Simulation summary

Formula  Space group  System  Method  E_surf [J m⁻²]
PdSi26C27  F-43m  (100) surface  DFT-r2SCAN  3.26